Within LAK, trigonal CoCuAl3 (P3m1) (remark: doubtful: it includes the strain energy of another functional's geometry) is found to have a formation energy of -0.28 eV/atom.

rhombohedral GaAlN2 (R3m) was studied in PBE+D3(BJ), where its mean electron effective mass equals 0.22 m_e.